Crystal & Case & Functional & Remark & Shortest I–Si bond length between adsorbate and surface [Å] \\
\hline
atomic I adsorbed on Ni/Si-terminated NiSi(111) precovered with 1.9 dmap per nm² & 1.54 nm² cell, dmap: 1-dimethylamino-2-propoxide & rev-vdW-DF2 & the layer has a lower arrangement that the search missed & 2.57 \\